Computed values

## SrSn2Se3 (No. 26), 119Sn Mössbauer spectrum
r²SCAN+rVV10 results
mean isomer shift against CaSnO3 or SnO2: 3.48 mm/s

## Y20Sn12C (No. 10), 119Sn Mössbauer spectrum
r2SCAN results
mean isomer shift against CaSnO3 or SnO2: 1.80 mm/s

## SrSn5Te7 (Cmcm), 119Sn Mössbauer spectrum
r²SCAN+rVV10 results
mean isomer shift against CaSnO3 or SnO2: 3.13 mm/s

## Sc2MgSn3 (No. 15), 119Sn Mössbauer spectrum
r2SCAN results
mean isomer shift against CaSnO3 or SnO2: 2.09 mm/s

## La2NiSn2 (No. 12), 119Sn Mössbauer spectrum
r2SCAN results
mean isomer shift against CaSnO3 or SnO2: 1.85 mm/s

## Sr2Pd3GaSn4 (No. 115), 119Sn Mössbauer spectrum
r2SCAN results
mean isomer shift against CaSnO3 or SnO2: 1.88 mm/s

## beta-Li2SnO3, 119Sn Mössbauer spectrum
r2SCAN results
mean isomer shift against CaSnO3 or SnO2: 0.21 mm/s

## MgRh4Sn6 (I-42m), 119Sn Mössbauer spectrum
r2SCAN results
mean isomer shift against CaSnO3 or SnO2: 1.91 mm/s

## SrRhPdSn2 (P4/nmm), 119Sn Mössbauer spectrum
r2SCAN results
mean isomer shift against CaSnO3 or SnO2: 1.80 mm/s

## Mg4IrPtSn2 (P-6m2), 119Sn Mössbauer spectrum
r2SCAN results
mean isomer shift against CaSnO3 or SnO2: 1.64 mm/s

## Ba2AuIn3Sn4 (No. 115), 119Sn Mössbauer spectrum
r2SCAN results
mean isomer shift against CaSnO3 or SnO2: 2.23 mm/s

## La2PdSn8 (No. 123), 119Sn Mössbauer spectrum
r2SCAN results
mean isomer shift against CaSnO3 or SnO2: 2.47 mm/s

## Ca2NiRh3Sn4 (P-4m2), 119Sn Mössbauer spectrum
r2SCAN results
mean isomer shift against CaSnO3 or SnO2: 1.69 mm/s

## Sr2PtZn3Sn4 (No. 115), 119Sn Mössbauer spectrum
r2SCAN results
mean isomer shift against CaSnO3 or SnO2: 2.02 mm/s

## Ca3Pt2Sn4 (No. 12), 119Sn Mössbauer spectrum
r2SCAN results
mean isomer shift against CaSnO3 or SnO2: 1.95 mm/s

## CaLaRu2Sn2 (P4mm), 119Sn Mössbauer spectrum
r2SCAN results
mean isomer shift against CaSnO3 or SnO2: 1.72 mm/s